Computed values

AgCu2SbTe4 (I-42m, tetragonal) / SevenNet-l3i5 (machine-learned potential) / lowest optical phonon at the zone centre (negative if imaginary): 29.58 cm⁻¹